{"compound": "CaI2·2H2O", "space_group": "C2/m", "method": "DD-r2SCANH with spin-orbit coupling", "calculated bandgap [eV]": 6.48}